DFT results

Task: estimate the DD-r2SCANH result for KIBr<sub>6</sub> (space group C2/m) (remark: doubtful: the step to a band edge, which was taken from another method's bands, may not hold here).
Answer: calculated maximum gap around the Fermi energy 2.915 eV and calculated E<sub>LUMO</sub> − E<sub>HOMO</sub> 2.915 eV